| Compound | Symmetry | Method | Mean distance from the Ti site to its 8 nearest neighbours [Å] |
|---|---|---|---|
| Ti5W | C2/m, no. 12 | r2SCAN | 2.831 |